Calculated properties

Within DFT (r2SCAN), Ru2Ga [I4/mmm] is found to have a 4d orbital population per Ru atom (occupied states) of 7.2, an occupied Ru 4d band center relative to the Fermi level of -3.16 eV, a 4s orbital population per Ga atom (occupied states) of 1.0, an occupied Ga 4s band center relative to the Fermi level of -7.58 eV, a 4p orbital population per Ga atom (occupied states) of 2.2 and an occupied Ga 4p band center relative to the Fermi level of -4.37 eV. Within r2SCAN+rVV10, Sc4SiBr6 [Pbam] is found to have a closest Sc–Si contact distance of 2.55 Å and a closest Sc–Br contact distance of 2.73 Å.